According to r2SCAN meta-GGA, the (11-23) hexagonal Nb5N6 surface (P63/mcm) has a surface energy γ of 2.1 J/m^2. According to r2SCAN meta-GGA, the (110) chalcopyrite zinc tin phosphide surface has a surface energy γ of 0.8 J/m^2. At the r2SCAN meta-GGA level, the (100) cubic Mg3Ru2 surface (P4132) shows a surface energy γ of 1.5 J/m^2. According to r2SCAN meta-GGA, the (113) orthorhombic CaRh5As3 surface (Cmcm) has a surface energy γ of 1.3 J/m^2. According to r2SCAN meta-GGA, the (20-21) hexagonal SrPt2B surface (P6222) has a surface energy γ of 1.1 J/m^2. At the r2SCAN meta-GGA level, the (11-20) hexagonal YGaO3 surface (P63cm) shows a surface energy γ of 0.9 J/m^2. According to r²SCAN+rVV10, the (102) tetragonal MgAl2SiN4 surface (I-42m) has a surface energy γ of 2.6 J/m^2. At the r2SCAN meta-GGA level, the (110) tetragonal AgZn2GaS4 surface (I-42m) shows a surface energy γ of 0.5 J/m^2.